We ran r2SCAN on Ca2BiMnTe4 (Imma) and found that its shear modulus is 21 GPa and its Young's modulus is 56 GPa.

When Hf2 N1 Ti1 (Immm) is calculated with the Boltzmann equation for a metal (on r²SCAN's electron-phonon coupling, with PBEsol's spin-orbit correction), the mean free path of electrons at 300 K in r2SCAN, with any correction for spin-orbit coupling is 6.2 nm, the phonon-limited resistivity at 300 K in r2SCAN, with any correction for spin-orbit coupling is 29.11 μΩ cm, the resistivity at 300 K of a square wire 8 nm wide in r2SCAN, with any correction for spin-orbit coupling is 25.0 μΩ cm, the Drude lifetime of the electrons at 300 K in r2SCAN, with any correction for spin-orbit coupling is 12.9 fs, the ratio of the highest to the lowest resistivity by direction is 2.65 and the phonon-limited resistivity at 300 K along the best direction is 17.56 μΩ cm.

When 15R-ZnS (R3m) (temperature: 500) is calculated with HSE06, the lattice thermal conductivity in its best direction at 500 K by the Boltzmann equation in HSE06 is 15.32 W/(m K), the mean lattice thermal conductivity with one isotope of each element at 500 K by the Boltzmann equation in HSE06 is 15.88 W/(m K), the share of the heat-carrying phonons' scattering that is by four-phonon collisions at 500 K by the Boltzmann equation in HSE06 is 28.1 %, the free path beyond which half of the heat is carried at 500 K by the Boltzmann equation in HSE06 is 153.9 nm, the lattice thermal conductivity along a at 500 K by the Boltzmann equation in HSE06 is 15.32 W/(m K) and the lattice thermal conductivity along b at 500 K by the Boltzmann equation in HSE06 is 15.32 W/(m K).

When the (101) surface of YTaPt2Sn2 (I-42d) is calculated with r2SCAN, the surface energy is 1.8 J/m².